In the lab, unstrained ZnGa2Se4 (defect chalcopyrite, I-4) shows a band gap of 2.2 eV (298 K, approximate).
Task: estimate the HSE06@PBE result for defect chalcopyrite ZnGa2Se4 (space group I-4) (+2% biaxial strain in the (001) plane).
Answer: calculated band gap 2.38 eV

Task: estimate the PET-MAD-S 1.6 (machine-learned potential) result for Al₄As₃Sb (space group Pmm2, orthorhombic) ((100) in-plane biaxial strain of -2.4%).
Answer: ΔE vs. the undeformed cell 11.67 meV per atom and mean in-plane stress (negative in compression) -3.281 GPa

Q: What does MACE-MPA-0 (machine-learned potential) give for InAl₂AsSb₂ (space group Cm, monoclinic)?
A: The bulk modulus K is 50 GPa.

Q: What does DFT (PBEsol) give for TiNaTeSe (space group R3m, rhombohedral) (pressure: 8 GPa)?
A: The cell volume per atom is 19.9 A^3/atom.

Task: estimate the MS2 result for a sheet of SnSe.
Answer: CBM depth below vacuum 3.38 eV

Q: What does DFT (PBEsol) give for BaCuGaP₂ (space group I4̄m2, tetragonal) (ε_[100] = +0.5%, uniaxial)?
A: The calculated band gap is 0.00 eV.

Task: estimate the DFT (PBEsol) result for Pb₄C₃Ge (space group P4̄m2, tetragonal).
Answer: crystal density 9.064 g/cc, mean NN distance 2.365 angstrom, lattice constant a 3.840 angstrom, cell length c 11.65 angstrom and mean radius of the first coordination shell around the lead site 2.319 angstrom

Task: estimate the GFN1-xTB (tight binding) result for Mo₂SeS₃ (space group P3m1, trigonal) (biaxially strained by +1.6% in the (0001) plane, cell otherwise fixed) (remark: doubtful: it relaxed to a cell whose proportions differ from the given one's by over 8%).
Answer: hole conductivity effective mass (directional harmonic mean) 1.235 m0, ΔE vs. the undeformed cell 5.183 meV per atom and mean in-plane stress (negative in compression) 2.736 GPa

Task: estimate the DFT (PBE) result for Sr3Ti2SnO9 (space group P4/mmm) (+1.5% biaxial strain in the (001) plane).
Answer: CBM effective mass 0.67 m0

Q: What does DFT (PBE) give for Ca2AgAuP2 (space group P-6m2) (on the lattice of Sr2AgAuP2)?
A: The calculated band gap is 0.00 eV.

Task: estimate the DFT (PBE) result for Hf₉Co₂As₄ (space group P4/mbm, tetragonal).
Answer: net spin moment 0.00 μB/atom

Q: What does DFT (PBE) give for PdAgAuIn (space group P3m1, trigonal)?
A: The formation energy from the elements is -0.11 eV per atom.